Calculated properties

| Compound | Space group | System | Functional | Remark | Result | lab value |
|---|---|---|---|---|---|---|
| Ge2BiSb3Te8 | P1, No. 1 | Cu(i) (q = 0) center, 28-atom cell, from the pure elements | DFT (LDA) | doubtful: it includes the strain energy of another functional's geometry | defect formation energy 0.48 eV | - |
| dhcp aluminum | P6_3/mmc, No. 194 | Vac(Al) (q = 0) center (site 2 of 2), 48-atom cell, from the pure elements | r2SCAN+rVV10 | doubtful: it includes the strain energy of another functional's geometry | defect formation energy 0.82 eV | - |
| SnGeSeS | Pm, No. 6 | - | optB88-vdW | - | calculated energy gap 0.77 eV | - |
| cesium tin(IV) iodide (Cs2SnI6) | Fm-3m, No. 225 | - | DFT-PBEsol | - | compression modulus 11 GPa | - |
| In2Al3P4As | Imm2 | - | PET-OMat-S (machine-learned potential) | - | cell volume per atom 23.4 A^3/atom | - |
| TiCoNiSi6 | P3m1, No. 156 | Fe(Co) center, 1 in 4 | DFT-PBE | - | density of electronic states g(E) within roughly 0.4 eV on either side of the Fermi level 0.323 states/eV per atom | - |
| Ba2CuO2Cl | R-3m, No. 166 | Pd(Cu) center, 1 in 4 | DFT-PBEsol | - | cell length a 4.250 Å; unit cell dimension c 28.01 Å; average distance from the dopant site to its 2 nearest neighbors 1.932 Å; relative change in volume per atom 0.448 % | - |
| Re | P63/mmc | (0001) surface, 4.5 Å film | DFT-PBE | - | WF 4.77 eV | Re (hcp, P63/mmc): work function = 5.5 eV ((0001) face, highest reported value) |
| NaCl-type lithium bromide | - | (001) slab, 16.5 Å film | DFT-PBE | - | surface formation energy 0.10 J/m^2 | - |
| Hf2ZrTiO8 | I-4, No. 82 | - | revPBE | doubtful: it includes the strain energy of another functional's geometry | formation energy referenced to the I-42m phases of Hf3TiO8 and Zr3TiO8 -0.835 meV/atom | - |
| LaCu2In | - | (110)-oriented film, about 7 Å thick | revPBE | - | calculated energy gap 0.00 eV | - |
| K | - | (111) film, about 12 Å thick, with Na for the outermost K | DFT-PBE | doubtful | density of electronic states g(E) within roughly 0.2 eV on either side of the Fermi level 0.776 states/eV per atom | - |
| Co2NiSi6 | P-3m1, No. 164 | - | r2SCAN+rVV10 | - | density of electronic states g(E) within roughly 0.4 eV on either side of the Fermi level 0.210 states/eV per atom | - |
| HfTiSi4 | Amm2 | - | PET-MAD-S 1.6 (machine-learned potential) | without LO-TO splitting | highest phonon wavenumber at q = 0 (without LO–TO splitting) 459 cm-1 | - |
| NiCuSi | F-43m, No. 216 | Au(Cu) center, 1 in 8 | PBE+SOC | - | density of electronic states g(E) within roughly 0.4 eV on either side of the Fermi level 0.478 states/eV per atom | - |
| tetragonal LaC2 | I4/mmm | (001) surface, 9.8 Å film | DFT (LDA) | - | density of electronic states g(E) within roughly 0.2 eV on either side of the Fermi level 0.401 states/eV per atom | - |